Computed values

LAK predicts that zircon-type GdVO4 has a net magnetization of 1.17 μB per atom.

DFT-LDA predicts that a (010) surface slab of Ti2GaSi (titanium gallium silicide) (with a thickness of about 10 Å, orientation given in the ordered crystal's own axes) (remark: doubtful: a missing or small moment may come from starting with too little spin, or none) has a WF of 4.41 eV.